Calculated properties

r2SCAN+rVV10 gives Hf₀.₅Zr₀.₅O₂ with the monoclinic P21/c structure, Ba acceptors on 3.12% of the cation sublattice, O-site vacancies (1.56%) providing charge compensation (lattice-matched to the polar phase's (111) plane under -1% biaxial strain, own minimum-energy orientation, cation disorder from a single Zr₁₆Hf₁₅BaO₆₃ SQS) (remark: the monoclinic phase is strongly distorted) an average Bader charge of Ba of 1.54 e, an average Bader charge of Hf of 2.72 e, an average Bader charge of Zr of 2.69 e and an average Bader charge of O of -1.35 e. r2SCAN+rVV10 predicts that Ba-doped tetragonal (P42/nmc) HfO₂ with Ba on 3.12% of cation sites and compensating vacancies on 1.56% of O sites (lattice-matched to the polar phase's (001) plane under -2% biaxial strain, own minimum-energy orientation, cation disorder from a single Hf₃₁BaO₆₃ SQS) (remark: the tetragonal cell is distorted, and is tetragonal only on average) has an average Bader charge of Ba of 1.54 e, an average Bader charge of Hf of 2.73 e and an average Bader charge of O of -1.37 e. r2SCAN+rVV10 predicts that monoclinic (P21/c) HfO2 with Ba on 3.12% of the cation sites and compensating vacancies on 1.56% of the O sites (stress-free, one quasi-random Hf31BaO63 cell) has an average Bader charge of Ba of 1.53 e, an average Bader charge of Hf of 2.72 e and an average Bader charge of O of -1.36 e. r2SCAN+rVV10 predicts that polar orthorhombic (Pca21) ZrO2 with Ba on 3.12% of the cation sites and compensating vacancies on 1.56% of the O sites ((001) film at +3% biaxial strain, one quasi-random Zr31BaO63 cell) has an average Bader charge of Ba of 1.54 e, an average Bader charge of Zr of 2.68 e and an average Bader charge of O of -1.35 e.